With HSE06 with spin–orbit coupling, we obtain for p-type conduction in calcium indium sulfide (Ca$_{2}$In$_{2}$S$_{5}$) (#164) a (PF/τ)_max (300 K) of 5.6 ×10¹⁰ W/(m K² s), a (PF/τ)_max (600 K) of 13 ×10¹⁰ W/(m K² s) and a (PF/τ)_max (900 K) of 19 ×10¹⁰ W/(m K² s).
With HSE06 with spin–orbit coupling, we obtain for p-type conduction in Ba$_{2}$OI$_{2}$ (#72) a largest ratio of power factor to scattering time at 300 K with a thermopower of at least 100 μV/K in magnitude of 5.0 ×10¹⁰ W/(m K² s).
With r2SCAN+rVV10, we obtain for Ge5Te4Se (C2/m) an E$_{f}$ of 0.0 eV per atom.
With HSE06 with spin–orbit coupling, we obtain for electrons in the conduction band of Cs2PdI2Cl4 (I4/mmm) a thermoelectric power (TEP) at 600 K with doping of 1e+18 per cubic centimetre of -592 μV/K, a thermoelectric power (TEP) at 600 K with doping of 1e+19 per cubic centimetre of -396 μV/K, a thermoelectric power (TEP) at 600 K with doping of 1e+20 per cubic centimetre of -212 μV/K and a thermoelectric power (TEP) at 600 K with doping of 1e+21 per cubic centimetre of -57 μV/K.
With HSE06 with spin–orbit coupling, we obtain for p-type conduction in MgSeO$_{4}$ (#63) a thermoelectric power (TEP) at 900 K with doping of 1e+18 per cubic centimetre of 824 μV/K, a thermoelectric power (TEP) at 900 K with doping of 1e+19 per cubic centimetre of 626 μV/K, a thermoelectric power (TEP) at 900 K with doping of 1e+20 per cubic centimetre of 428 μV/K and a thermoelectric power (TEP) at 900 K with doping of 1e+21 per cubic centimetre of 234 μV/K.
Calculations on the Cu(2p3/2) photoemission peak of CuMoO$_{4}$-III with HSE06 yield an electron binding energy with the valence band edge E$_{v}$ taken as zero of 928.85 eV.
With r2SCAN, we obtain for LiNbO3-type ZnGeO$_{3}$ an average LO phonon energy of 74 meV.
With HSE06 with spin–orbit coupling, we obtain for electrons as charge carriers in titanium niobium oxide (TiNb$_{2}$O$_{7}$) (#8) a thermoelectric power (TEP) at 900 K with doping of 1e+18 per cubic centimetre of -624 μV/K, a thermoelectric power (TEP) at 900 K with doping of 1e+19 per cubic centimetre of -426 μV/K, a thermoelectric power (TEP) at 900 K with doping of 1e+20 per cubic centimetre of -230 μV/K and a thermoelectric power (TEP) at 900 K with doping of 1e+21 per cubic centimetre of -52 μV/K.
Calculations on rhombohedral BiAlO3 (R3c) with r2SCAN yield an rms deviation of oxygen atoms from their equilibrium positions along one axis at 0 K of 5.5 pm, an rms deviation of oxygen atoms from their equilibrium positions along one axis at 300 K of 7.7 pm, an rms deviation of aluminum atoms from their equilibrium positions along one axis at 0 K of 4.3 pm, an rms deviation of aluminum atoms from their equilibrium positions along one axis at 300 K of 6.4 pm, an rms deviation of bismuth atoms from their equilibrium positions along one axis at 0 K of 3.2 pm and an rms deviation of bismuth atoms from their equilibrium positions along one axis at 300 K of 7.8 pm.
With r2SCAN, we obtain for copper germanide (Cu$_{5}$Ge) (#65) a first moment of the normalized copper partial phonon density of states of 155 cm⁻¹ and a first moment of the normalized germanium partial phonon density of states of 152 cm⁻¹.
With r2SCAN, we obtain for copper zinc tungsten oxide (CuZnW$_{2}$O$_{8}$) (#1) an average on-site force constant of Cu of 170 N/m, an average on-site force constant of Zn of 132 N/m, an average on-site force constant of W of 732 N/m and an average on-site force constant of O of 259 N/m.
Calculations on p-type conduction in Cu$_{2}$Ga$_{2}$Te$_{3}$Se (#5) with HSE06 with spin–orbit coupling yield a largest ratio of power factor to scattering time at 600 K with a thermopower of at least 100 μV/K in magnitude of 17 ×10¹⁰ W/(m K² s) and a largest ratio of power factor to scattering time at 900 K with a thermopower of at least 100 μV/K in magnitude of 38 ×10¹⁰ W/(m K² s).
With r2SCAN, we obtain for BaAl$_{2}$SiS$_{6}$ (#1) (600 K) a phonon frequency at 50% of cumulative κ$_{lat}$ (grain size 100 nm) of 54 cm⁻¹ and a phonon frequency at 90% of cumulative κ$_{lat}$ (grain size 100 nm) of 348 cm⁻¹.
Calculations on ordered Hg$_{0.2}$Cd$_{0.8}$Se (#160) with HSE06 with spin–orbit coupling yield a Seebeck tensor component S$_{aa}$ at 600 K without doping of -534 μV/K, a Seebeck tensor component S$_{aa}$ at 900 K without doping of -376 μV/K, an intrinsic Seebeck coefficient along the c axis at 600 K of -744 μV/K and an intrinsic Seebeck coefficient along the c axis at 900 K of -500 μV/K.
Calculations on rubidium samarium telluride (RbSmTe$_{2}$) (#166) with r2SCAN+rVV10 (remark: 4f levels left out) yield an energy above hull (E$_{hull}$) of 0.0 meV per atom, a ρ of 5.37 g/cm³ and a formation energy with SOC of -1.655 eV per atom.
Calculations on electrons as charge carriers in P-phase Cu$_{2}$MoS$_{4}$ with r2SCAN with spin–orbit coupling (remark: The undoped crystal's own electrons and holes change the coefficient by 10 μV/K or more up to 10¹⁸ per cm³ at 900 K, and the second set's often at heavier doping and lower temperature too. Those values hang on the gap, and on giving electrons and holes the same relaxation time. r2SCAN usually makes a gap too narrow. HSE06 gives these bands a gap of 1.82 eV) yield a largest ratio of power factor to scattering time at 300 K with a thermopower of at least 100 μV/K in magnitude of 13 ×10¹⁰ W/(m K² s).